Zn_Ru in a-Ru80P20, average over sites by r2SCAN (remark: not checked against measurements; a learned potential made the glass; sites were chosen for an easy hop of the host's atom) → vacancy binding energy, E_b, with a neighbouring Ru vacancy (positive if attractive) 0.20 eV, ΔE‡ for the hop into a neighboring Ru vacancy 0.39 eV
In on Ru's site in amorphous Ru50Ti50, mean over sites by RPBE on r2SCAN geometries (remark: not checked against measurements; a learned potential made the glass; sites were chosen for an easy hop of the host's atom) → vacancy binding energy, E_b, with a neighbouring Ru vacancy (positive if attractive) 0.17 eV
Au_Ru in a-Ru50Ti50, average over sites by PBEsol on r2SCAN geometries (remark: not checked against measurements; a learned potential made the glass; some hops differ from the host atom's; sites were chosen for an easy hop of the host's atom) → vacancy binding energy, E_b, with a neighbouring Ru vacancy (positive if attractive) 0.17 eV